First-principles data

Crystal	Space group	Method	Result
Sb₂TeI	No. 166	rev-vdW-DF2	computed band gap 0.00 eV
Li₂(BH₄)Br	No. 33	r2SCAN meta-GGA	electronic permittivity 2.59; lowest optical vibration at Γ 47 cm⁻¹; highest vibration at Γ, with the longitudinal shift 2475 cm⁻¹
rhenium tin arsenide (Re₃SnAs₆)	No. 166	r²SCAN+rVV10	density 10.78 g/cm³; energy above competing phases 21 meV/atom; cohesive energy 4.67 eV/atom
LiCaN	Pnma	Boltzmann equation in r²SCAN	share of the lattice thermal conductivity that is tunnelling between modes at 300 K by the Boltzmann equation in r2SCAN 4 %; mean lattice thermal conductivity at 300 K by the Boltzmann equation in r2SCAN 9.01 W/(m K)